r²SCAN gives MgCd5HfO8 (space group Immm) a mean separation ⟨d⟩ between cadmium and its 6 closest neighbors of 2.346 angstrom. PBEsol gives BaCd2C3N6 (space group C2/m) a mean separation ⟨d⟩ between cadmium and its 6 closest neighbors of 2.378 angstrom and a mean separation ⟨d⟩ between barium and its 6 closest neighbors of 2.739 angstrom. r²SCAN predicts that CdGe2Sn3Se6 (space group C2/m) has a mean separation ⟨d⟩ between cadmium and its 6 closest neighbors of 2.930 angstrom and a mean separation ⟨d⟩ between germanium and its 6 closest neighbors of 2.936 angstrom.